Calculated properties

Q: What does r2SCAN+D4+SOC give for La2Lu2S4TeSe (space group C2)?
A: The cell volume per atom is 30.4 Å3/atom.

Task: estimate the r2SCAN+D3(BJ) result for Ga2Si2O7 (space group C2/m) (at the lattice parameters of Al2Si2O7) (remark: without LO-TO splitting).
Answer: highest optical phonon frequency at Γ 1299 cm-1

Q: What does r2SCAN give for RbAgS (space group P-6m2)?
A: The formation energy is -0.78 eV atom⁻¹.

Task: estimate the r2SCAN+SOC result for Cs3H2F (space group Immm).
Answer: calculated minimum direct band gap 3.189 eV

Q: What does r2SCAN give for KAl2F7 (space group Cmmm)?
A: The CBM effective mass is 0.53 m_0.

Task: estimate the r2SCAN result for MoNbCSn (space group P-3m1).
Answer: electronic DOS in a window of about ±0.2 eV centered on the Fermi energy 0.547 states/eV per atom

Q: What does RS-DDH give for Pb2Ge2STe3 (space group R3m) (under biaxial strain of +1.2% in the (0001) plane)?
A: The calculated E_gap is 1.02 eV.

Task: estimate the PBEsol+D3(BJ) result for InGaTe2S (space group Cm) (remark: doubtful: the gap is so narrow that the bands may be inverted).
Answer: CBM effective mass 0.11 m_0

Task: estimate the PBEsol result for BaSrNb2O6 (space group Fm-3m) (pressure: 5 GPa).
Answer: electronic DOS in a window of about ±0.2 eV centered on the Fermi energy 0.228 states/eV per atom

Q: What does HSE06 give for SrCu2Te2 (space group I4/mmm)?
A: The formation energy is -0.82 eV atom⁻¹.

Task: estimate the r2SCAN result for YTl2BiSeS3 (space group Pm).
Answer: cell volume per atom 27.6 Å3/atom

Q: What does PBEsol give for Sr2Ru4Ge2AsP (space group Amm2) (under biaxial strain of +2% in the (100) plane)?
A: The cell volume per atom is 18.8 Å3/atom.